## cubic scandium(III) oxide [Ia-3, no. 206], V_O-N_O complex, q = +1
DFT-r2SCAN results
remark: such values missed their lab check, which had only other elements
Sc 2p XPS binding energy shift from the pristine host (initial-state approximation, one atom 1.7 Å away from the defect center): -0.58 eV
initial-state Sc 2p BE shift vs. the perfect crystal (avg. of 2 atoms, 2.8 Å from defect center): -0.19 eV
Sc 2p XPS binding energy shift from the pristine host (initial-state approximation, one atom 2.9 Å away from the defect center): 0.29 eV
Sc 2p XPS binding energy shift from the pristine host (initial-state approximation, one atom 3.0 Å away from the defect center): 0.28 eV
initial-state Sc 2p BE shift vs. the perfect crystal (avg. of 2 atoms, 3.5 Å from defect center): 0.08 eV